Within HSE06 hybrid DFT, oxygen vacancy near the SiO2/Si(001) interface (distance from interface 1 into the amorphous SiO2: 5.3 Å) (remark: one site in one model; one charge is only metastable; this method missed its lab check) is found to have a (+2/0) charge transition level above the Si VBM of -1.60 eV and a (+1/0) charge transition level above the Si VBM of -3.20 eV.
interstitial oxygen near the interfaces of a HfO2/SiO2 bilayer dielectric on Si(110) (2.3 Å into the amorphous HfO2 from interface 3, the second interface of SiO2 with HfO2, bonded to 3 Hf + 1 O at charge 0, bonded to 2 Hf at charge -2) was studied in HISS (remark: one site in one model; one charge is only metastable; not converged with the cell's size; the same calculation in HSE06 missed its lab check), where its (0/-2) charge transition level above the Si VBM equals -0.42 eV.
Within r2SCAN meta-GGA, an H-decorated V_Si near the Si3N4/Si(001) interface (1.2 Å deep in Si, measured from interface 1) (remark: one site in one model; one charge is only metastable; includes a wider rearrangement of the stack; the same calculation in HSE06 missed its lab check) is found to have a (-1/-2) charge transition level above the Si VBM of 3.54 eV and a (-1/-3) charge transition level above the Si VBM of 2.83 eV.